Within r²SCAN, a vacancy–boron defect pair ($\mathrm{V_{Si}}$–$\mathrm{B_{Si}}$) in Si (silicon) (charge -1, C3v symmetry, atom: the defect's B, with 3 Si as neighbours) (remark: the ground state's spin is unsure) is found to have an on-site force constant (stiffest axis, with all other atoms held) of 15.9 eV/Å², an on-site force constant (middle axis, with all other atoms held) of 15.8 eV/Å² and an on-site force constant (softest axis, with all other atoms held) of 5.21 eV/Å².